Sr3PbSn2O9 (space group P-3m1), at 4 GPa | hybrid DFT (HSE06) | calculated band gap E_g: 2.34 eV
C34H16 (space group P21/c, monoclinic), (001) biaxial strain, ε = -2.25% | HSE06+D3 | calculated band gap E_g: 1.96 eV
Sc2RuPd (space group Fm-3m, cubic), at the lattice parameters of Sc2RuNi | hybrid DFT (HSE06) | calculated band gap E_g: 0.00 eV
LiLuRhSb (space group F-43m, cubic) | HISS | calculated band gap E_g: 0.98 eV
SnPd2SeS2 (space group C2/m, monoclinic) | optB88-vdW | calculated band gap E_g: 0.00 eV
FePd4Zn (space group P4/mmm, tetragonal), shear strain of +2.4% between the [110] and [001] directions | DFT-PBEsol (remark: not the ground state) | calculated band gap E_g: 0.00 eV
NiCo2Ge2 (space group P4/mbm, tetragonal) | LAK | calculated band gap E_g: 0.00 eV
Au2GeS3 (space group Imm2) | DFT (r2SCAN) | calculated band gap E_g: 0.00 eV